First-principles data

Formula	System	Functional	Calculated band gap [eV]	expt.
B2 YZn	+1% biaxial strain in the (111) plane	GGA-PBE	0.0	unstrained YZn (Pm-3m): band gap = 0 eV (a metal, no gap)
W2Mo2Se3STe4	sheet, +1% biaxial strain in its plane	HSE06@PBE	1.6	-